Computed values

| Compound | Symmetry | Case | Method | Remark | IP [eV] | experimental value |
|---|---|---|---|---|---|---|
| CdGeAs2 | - | (110) thin film, ca. 8 Å thick, in the ordered crystal's own setting, outermost As sites occupied by Bi | revPBE | - | 4.29 | - |
| (001)-oriented TiGe2O6 surface | C2 | t_film = 11.7 Å | optB88-vdW | - | 8.68 | - |
| (11-20)-oriented MgZnO2 surface | P3m1 | t_film = 6.5 Å | PBEsol | - | 5.81 | - |
| TiSSe | R3m | sheet, 1 layer | PBE+D3(BJ) | - | 6.17 | - |
| (010)-oriented HfTiO4 surface | P2_1/m | t_film = 5.5 Å | PBE | - | 7.38 | - |
| WMoSe4 | C2/m | sheet, 1 layer | HSEsol | - | 5.70 | - |
| (11-20)-oriented InGaAlAs3 surface | P3m1 | t_film = 8.3 Å | LDA | - | 5.19 | - |
| (10-10)-oriented wurtzite GaP surface | - | t_film = 13.3 Å | PBE0@PBE | - | 5.98 | GaP (F-43m): ionisation energy = 5.86 eV |
| (110)-oriented MoReS2Te2 surface | Imm2 | t_film = 10.1 Å | PBEsol | - | 4.72 | - |
| WSSe | R3m | two-dimensional (2D) nanosheet, layer count 1 | PBE+D3(BJ) | doubtful | 5.03 | - |
| (10-10)-oriented 2H-GaSb surface | - | t_film = 3.7 Å | PBEsol | - | 4.95 | GaSb (F-43m): ionisation energy = 4.8 eV (photoemission threshold) |
| (001)-oriented SiSn surface | Pmma | H-terminated 18.1 Å slab | PBE | - | 4.07 | - |